At the r2SCAN level, the recoil ejection of O from the surface of uncovered rutile SnO2(110) surface (θ = 25° from the outward normal, φ random over open azimuths, highest atom O with 2 O-Sn surface bonds, 1.29 nm² cell, T = 0 K) shows a mean oxygen-tin bond length to the surface before the kick of 1.98 Å, a net Bader charge of the kicked oxygen atom prior to recoil of -1.19 e and a mean Bader charge on the bonded Sn neighbors before the kick of 2.51 e.